Computed values

When SrCaNBr (R-3m) is calculated with r²SCAN, the enthalpy of formation is -1.6 eV/atom.